{"formula": "CaGeO3 wollastonite (010) surface", "sg": "No. 2", "case": "Ge-terminated, with CaO beneath", "xc": "r²SCAN", "surface energy σ [J/m^2]": 1.1}
{"formula": "Pt4B3 (001) surface", "sg": "No. 15", "case": "terminated by half a plane of B, with Pt beneath", "xc": "r²SCAN", "surface energy σ [J/m^2]": 1.4}
{"formula": "monoclinic AgSbS2 (102) surface", "sg": "No. 15", "case": "S-terminated, with S and Ag2Sb2 beneath", "xc": "r²SCAN", "surface energy σ [J/m^2]": 0.3}
{"formula": "Heusler SnFeRu2 (110) surface", "case": "SnFeRu2-terminated, with SnFeRu2 beneath", "xc": "r²SCAN", "surface energy σ [J/m^2]": 2.0}
{"formula": "Cr2FeSe4 (110) surface", "sg": "No. 12", "case": "Se-terminated, with Cr beneath", "xc": "r²SCAN", "surface energy σ [J/m^2]": 0.7}
{"formula": "Au2NiF8 (010) surface", "sg": "No. 14", "case": "F-terminated, with AuF2 (out of AuF3), F (out of AuF3) and Ni beneath", "xc": "r²SCAN+U", "surface energy σ [J/m^2]": 0.3}
{"formula": "Cd2Si2As3P (100) surface", "sg": "No. 5", "case": "terminated by half a plane of As, with CdSi beneath", "xc": "r²SCAN", "surface energy σ [J/m^2]": 0.9}
{"formula": "NaAu2", "sg": "Fd-3m", "case": "(110) surface, ending in half a plane of Au over NaAu", "xc": "r²SCAN", "surface energy σ [J/m^2]": 0.8}
{"formula": "AlPtIrTi (001) surface", "sg": "No. 119", "case": "terminated by half a plane of TiAl, with IrPt beneath", "xc": "r²SCAN", "surface energy σ [J/m^2]": 2.6}
{"formula": "NdP", "sg": "Fm-3m", "case": "(110) surface, ending in NdP over NdP", "xc": "r²SCAN", "surface energy σ [J/m^2]": 1.4}
{"formula": "LuAgSn", "sg": "P-62m", "case": "(10-10) surface, ending in half a plane of LuAgSn over Ag", "xc": "r²SCAN", "surface energy σ [J/m^2]": 1.2}
{"formula": "D022 Ga3Hf (112) surface", "case": "Ga3Hf-terminated, with Ga3Hf beneath", "xc": "r²SCAN", "surface energy σ [J/m^2]": 1.4}
{"formula": "ZnNdAsO (101) surface", "sg": "No. 129", "case": "As-terminated, with ZnO beneath", "xc": "r²SCAN", "surface energy σ [J/m^2]": 0.9}
{"formula": "Pr2USe5", "sg": "Pnma", "case": "(001) surface, ending in Se over 3 Se", "xc": "r²SCAN+rVV10", "surface energy σ [J/m^2]": 0.6}
{"formula": "SrAlB3O7", "sg": "Cmme", "case": "(110) surface, ending in half a plane of BO over O", "xc": "r²SCAN", "surface energy σ [J/m^2]": 1.4}
{"formula": "MoW5 (021) surface", "sg": "No. 65", "case": "terminated by half a plane of Mo, with W beneath", "xc": "r²SCAN", "surface energy σ [J/m^2]": 4.0}
{"formula": "body-centered cubic Ba (110) surface", "case": "Ba-terminated, with Ba beneath", "xc": "r²SCAN", "surface energy σ [J/m^2]": 0.3}
{"formula": "wurtzite MgSe (11-20) surface", "case": "MgSe-terminated, with MgSe beneath", "xc": "r²SCAN+rVV10", "surface energy σ [J/m^2]": 0.6}
{"formula": "La6As5Se (131) surface", "sg": "No. 12", "case": "La6As5Se-terminated, with La6As5Se beneath", "xc": "r²SCAN+rVV10", "surface energy σ [J/m^2]": 0.8}
{"formula": "hexagonal GaInO3 (0001) surface", "sg": "No. 194", "case": "terminated by half a plane of GaO, with O beneath", "xc": "r²SCAN", "surface energy σ [J/m^2]": 1.6}
{"formula": "Tl6SCl4", "sg": "P4/mnc", "case": "(100) surface, ending in Tl (out of TlCl2) over 2 Cl (out of TlCl2) and Tl", "xc": "r²SCAN+rVV10", "surface energy σ [J/m^2]": 0.3}
{"formula": "Nb2CaO4 (102) surface", "sg": "No. 57", "case": "terminated by 2 Nb, with Ca beneath", "xc": "r²SCAN", "surface energy σ [J/m^2]": 1.8}
{"formula": "ZnCuY (001) surface", "sg": "No. 12", "case": "YCu-terminated, with Zn beneath", "xc": "r²SCAN", "surface energy σ [J/m^2]": 1.2}
{"formula": "ottemannite Sn2S3 (101) surface", "case": "Sn-terminated, with half a plane of S and 2 S beneath", "xc": "r²SCAN+rVV10", "surface energy σ [J/m^2]": 0.3}
{"formula": "Ca2BaSb2 (10-11) surface", "sg": "No. 164", "case": "Ca-terminated, with Sb beneath", "xc": "r²SCAN+rVV10", "surface energy σ [J/m^2]": 0.5}
{"formula": "CeNiGa6", "sg": "P4/mmm", "case": "(102) surface, ending in Ga over 2 Ga", "xc": "r²SCAN", "surface energy σ [J/m^2]": 1.0}
{"formula": "InTi3N (010) surface", "sg": "No. 65", "case": "terminated by half a plane of In, with 2 Ti beneath", "xc": "r²SCAN", "surface energy σ [J/m^2]": 1.7}
{"formula": "Bi3SeS3", "sg": "P21/m", "case": "(001) surface, ending in Bi over 2 S", "xc": "r²SCAN+rVV10", "surface energy σ [J/m^2]": 0.3}
{"formula": "Sc3Mg2In", "sg": "P-3m1", "case": "(10-12) surface, ending in Sc3Mg2In over Sc3Mg2In", "xc": "r²SCAN", "surface energy σ [J/m^2]": 1.1}
{"formula": "monoclinic Ga2S3 (010) surface", "sg": "No. 9", "case": "Ga-terminated, with GaS3 beneath", "xc": "r²SCAN", "surface energy σ [J/m^2]": 0.4}
{"formula": "MgCa4Te5 (0001) surface", "sg": "No. 166", "case": "terminated by half a plane of Mg, with Te beneath", "xc": "r²SCAN+rVV10", "surface energy σ [J/m^2]": 0.6}
{"formula": "Sc3Au2Ga4", "sg": "C2/m", "case": "(010) surface, ending in Sc3Au2Ga4 over Sc3Au2Ga4", "xc": "r²SCAN", "surface energy σ [J/m^2]": 1.4}